First-principles data

crystal	system	theory	remark	min E_seg vs. substitutional solute in bulk CuAl2 (E_seg < 0: segregation favored) [eV]
tantalum substituting for copper at the Σ5 (310)[001] symmetric tilt grain boundary in θ-CuAl2	A = 0.91 nm² per solute	RPBE	not checked against measurements; a lower, rearranged form isn't counted	-0.45